First-principles data

Crystal & Space group & Theory & Remark & Result \\
\hline
RaPbF4 & P4/nmm & r2SCAN+rVV10 & - & 1L electron affinity 0.73 eV; out-of-plane distance between a layer's outermost nuclei 8.28 Å; strain ε of the layer when freed from the bulk -1.0 %; basal spacing of the crystal 10.25 Å; min. interlayer contact length 3.36 Å \\
YI$_{3}$ & No. 148 & r2SCAN+rVV10 & - & 1L electron affinity 3.49 eV; out-of-plane distance between a layer's outermost nuclei 3.51 Å; strain ε of the layer when freed from the bulk 0.5 %; basal spacing of the crystal 6.94 Å; min. interlayer contact length 4.23 Å \\
Nb2Te6I & P21/c & r2SCAN+rVV10 & - & 1L electron affinity 4.09 eV; out-of-plane distance between a layer's outermost nuclei 5.13 Å; basal spacing of the crystal 6.78 Å; min. interlayer contact length 3.73 Å \\
NiS2 & R-3m & r2SCAN+rVV10 & - & 1L electron affinity 5.37 eV; out-of-plane distance between a layer's outermost nuclei 2.37 Å; strain ε of the layer when freed from the bulk 0.0 %; basal spacing of the crystal 5.90 Å; min. interlayer contact length 3.53 Å \\
Ca$_{2}$MgBr$_{6}$ & No. 12 & r2SCAN+rVV10 & - & 1L electron affinity 2.43 eV; out-of-plane distance between a layer's outermost nuclei 3.22 Å; strain ε of the layer when freed from the bulk 0.0 %; basal spacing of the crystal 6.30 Å; min. interlayer contact length 3.90 Å \\
GdPuBr$_{6}$ & No. 5 & r2SCAN+rVV10 & - & 1L electron affinity 5.02 eV; M$_{tot}$ (monolayer) 2 μB per formula unit; out-of-plane distance between a layer's outermost nuclei 3.23 Å; basal spacing of the crystal 6.30 Å; min. interlayer contact length 3.91 Å \\
I6Li2U & P-31c & r2SCAN+rVV10 & - & 1L electron affinity 5.15 eV; M$_{tot}$ (monolayer) 2 μB per formula unit; out-of-plane distance between a layer's outermost nuclei 3.48 Å; basal spacing of the crystal 6.91 Å; min. interlayer contact length 4.22 Å \\
CaMgSbI & No. 166 & r2SCAN+rVV10 & - & 1L electron affinity 3.57 eV; out-of-plane distance between a layer's outermost nuclei 11.01 Å; strain ε of the layer when freed from the bulk 0.0 %; basal spacing of the crystal 14.40 Å; min. interlayer contact length 4.32 Å \\
TlTeF$_{5}$ & No. 62 & r2SCAN+rVV10 & - & 1L electron affinity 2.47 eV; out-of-plane distance between a layer's outermost nuclei 6.64 Å; basal spacing of the crystal 8.28 Å; min. interlayer contact length 2.88 Å \\
HfP$_{2}$O$_{6}$Cl$_{2}$ & No. 164 & r2SCAN+rVV10 & The exfoliation energy lies outside the usual range, so it may be wrong & 1L electron affinity 2.32 eV; out-of-plane distance between a layer's outermost nuclei 7.23 Å; strain ε of the layer when freed from the bulk -1.3 %; basal spacing of the crystal 6.61 Å; min. interlayer contact length 3.21 Å \\
HfNBr & No. 166 & r2SCAN+rVV10 & - & 1L electron affinity 4.22 eV; out-of-plane distance between a layer's outermost nuclei 6.53 Å; strain ε of the layer when freed from the bulk 0.0 %; basal spacing of the crystal 9.78 Å; min. interlayer contact length 3.86 Å \\
AuTiF6 & P-1 & r2SCAN+U+rVV10 & - & 1L electron affinity 6.89 eV; out-of-plane distance between a layer's outermost nuclei 2.74 Å; basal spacing of the crystal 3.97 Å; min. interlayer contact length 2.66 Å \\